Computed values

rubidium yttrium scandium selenide Rb2YScSe4 [P2/m]
functional: DFT-HSE06
theoretical band gap Eg: 2.54 eV

TaSbV2O10 [Amm2]
functional: DD-PBE0+SOC
theoretical band gap Eg: 3.57 eV

CsKCd2SPo2 [Cm]
functional: r²SCANh
theoretical band gap Eg: 1.89 eV

Ni-In-Cu compound NiInCu2 [I-4m2], lattice fixed to that of NiAgCu2
functional: DFT-r2SCAN
theoretical band gap Eg: 0.00 eV